Computed values

- NiFeSi2O6 (space group C2/c): r2SCAN+U electron mass (along b) 5.3 m_e, electron mass (at 24° from c) 22 m_e, electron mass (at 8° from [101]) 42 m_e
- Ca2 Mg3 Rh2 (space group C2/m, No. 12): r2SCAN states at the Fermi level per eV per atom of its element (Ca 3d) 0.37, states at the Fermi level per eV per atom of its element (Rh 4d) 0.43
- La6PdZn2 (space group P-62m): r2SCAN volume 29 Å³/atom
- C8H16N2O12Se2V2 (space group P-1, No. 2): HSE06 calculated least direct gap 3.68 eV
- Pd1 Rh1 Ti1 (space group P63/mmc, No. 194): r2SCAN energy of formation -0.7 eV/atom
- Au8 Ca1 Sn2 (space group Immm, No. 71): r2SCAN mean Bader basin volume (Ca) 12.8 Å³, mean Bader basin volume (Au) 22.1 Å³, mean Bader basin volume (Sn) 20.6 Å³
- C2H4Ba2F2O6S2 (space group P21/c, No. 14): r2SCAN+rVV10 elastic constant (C46) -1.2 GPa
- Co3 Fe1 Si4 Y2 (space group P-4m2, No. 115): r2SCAN elastic constant (C11) 296 GPa, elastic constant (C12) 94.8 GPa, elastic constant (C13) 95.3 GPa, elastic constant (C33) 246 GPa, elastic constant (C44) 117 GPa, elastic constant (C66) 129 GPa
- As1 Cs1 Mg1 O4 (space group R-3, No. 148): r2SCAN quadrupole coupling size (Mg) 0.303 MHz, highest NQR line (Mg) 0.091 MHz, field gradient Vzz (As) -5.17 ×10²¹ V/m², field gradient's asymmetry (As) 0.00, quadrupole coupling size (As) 38.9 MHz, highest NQR line (As) 19.5 MHz
- Ni1 Sc3 Zn1 (space group Cmcm, No. 63): r2SCAN calculated band gap 0.0 eV
- Y6Ge2BiTe3 (space group C2/m): r2SCAN+rVV10 states at the Fermi level per eV per atom of its element (Te 5p) 0.043
- delafossite silver indium oxide (space group R-3m, No. 166): r2SCAN shear modulus 31.7 GPa, Young's modulus 87.7 GPa, Poisson ratio 0.38, density 7.17 g/cm³, hydrostatic bulk modulus 122 GPa, universal anisotropy index 6.2